Calculated properties

* InBAsSb (space group P4/mmm): LDA lowest Γ-point phonon frequency excluding acoustic modes (imaginary reported as negative) -328.7 cm^-1
* CO2 (carbon dioxide) (space group P4_2/mnm, #136), P = 2 GPa: LDA lowest Γ-point phonon frequency excluding acoustic modes (imaginary reported as negative) 154.3 cm^-1
* As2Se3 (arsenic triselenide), 2D sheet, in-plane ε_xx = ε_yy = -1.2%: r2SCAN lowest Γ-point phonon frequency excluding acoustic modes (imaginary reported as negative) 29.66 cm^-1
* NiAuCu2In8 (space group I4/mmm, #139): PET-OMat-S (machine-learned potential) lowest Γ-point phonon frequency excluding acoustic modes (imaginary reported as negative) 60.81 cm^-1